Calculations on BaPtAl3 (space group I4mm) with DFT (r2SCAN) yield a states at the Fermi level of 0.48 per eV per atom. With DFT (r2SCAN), we obtain for Y4Pt9Al24 (space group P-1) a states at the Fermi level of 0.19 per eV per atom.